Calculations on S on O's site next to interstitial O in α-quartz SiO2 (space group P3221) (charge +1, spin 1/2, about C1 symmetry, nucleus: Si with 3 O at 1.57 to 1.59 Å and 1 S at 2.17 Å, 2.17 Å from the atom with the most spin) with HSE06 (remark: the isotropic part lacks core polarization) yield an eigenvalue of A(²⁹Si) closest to zero of 17.0 MHz, a ²⁹Si principal hyperfine coupling constant (intermediate in magnitude) of 17.4 MHz and a largest-magnitude principal value of the ²⁹Si hyperfine tensor of 18.6 MHz.

Calculations on a coherent, periodic (110) multilayer of perovskite-phase BaTiO$_3$ and BaZrO$_3$ (1 and 1 cation planes in turn, stress-free) with HSE06 on r2SCAN+rVV10 geometries (remark: not checked against measurements) yield a total energy relative to the perovskite end members (0.5 BaTiO$_3$ + 0.5 BaZrO$_3$) of -7.0 meV per formula unit.